Calculated properties

Q: What does r2SCAN give for Zr-site Hf (Hf_Zr) (14-fold site) in CoSi2Zr (space group Immm, #71) (1 in 8)?
A: The density of states within about 0.4 eV of the Fermi energy is 0.342 states/eV per atom.

Task: estimate the r2SCAN+rVV10 result for Mn substituting for Co in Fe2Co (space group I4/mmm) (1 in 9).
Answer: density of states within about 0.4 eV of the Fermi energy 0.407 states/eV per atom, spin polarization ratio near the Fermi energy -31.54 % and maximum site-projected spin moment 3.002 μ_B